Simulation summary

Q: What does r2SCAN+rVV10 give for a loss peak (mostly the O-H stretch of hydrogen-bonded OH bonded to Si; the higher in wavenumber of 2 such) in the infrared difference spectrum (after less before, reacting groups only, field normal to the surface, 20 cm-1 line width) of the step Hf-O-H* + TiCl4 → Hf-O-TiCl3* + HCl (earlier: HfCl4 binds at O-H and loses Cl as HCl, then H2O replaces the grafted group's Cl with OH, releasing HCl (three times)) on α-cristobalite SiO2(101) with a single-silanol density of 4.9 nm⁻² (1.6 nm² cell) (remark: not checked against measurements; the product may have lower forms)?
A: The per-cell reduction in infrared intensity IIR, from peak height as a single-line equivalent is 380 km/mol.